Calculated properties

zinc aluminate spinel (Fd-3m, No. 227) | DFT-r2SCAN | distance to the next valence band: 0.00 eV
C26H22N6 (P-1) | r²SCAN+rVV10 | distance to the next valence band: 0.20 eV
Ba3Sb2 (P-3m1) | r²SCAN+rVV10 | distance to the next valence band: 0.95 eV
monoclinic ordered BiGa0.5Al0.5O3 (P2_1/c, No. 14) | DFT-r2SCAN | distance to the next valence band: 0.00 eV
CsLiPtCl6 (P312) | r²SCAN+rVV10 | distance to the next valence band: 0.01 eV
Cs2UAs2S6 (C2/m) | r²SCAN+rVV10 | distance to the next valence band: 0.23 eV
HgCd7Te8 (F-43m) | r²SCAN+rVV10 | distance to the next valence band: 0.00 eV
orthorhombic Mg6Ge2Si (Immm, No. 71) | DFT-r2SCAN | distance to the next valence band: 0.00 eV